{"formula": "amorphous SiOCN with 11 at.% H (Si40O40N18C10H14 model)", "case": "one CO molecule, lowest-energy site in one cell, centered 3.05 Å from the nearest atom of the pristine glass, shortest contact C–H 2.34 Å", "xc": "PBE0-D3(BJ) on r²SCAN+rVV10 geometries", "remark": "not checked against measurements; the glass is a bond-switching model; for the intact gas, which may also react with the glass", "solution energy (relative to the free gas, negative if bound) [eV]": -0.40}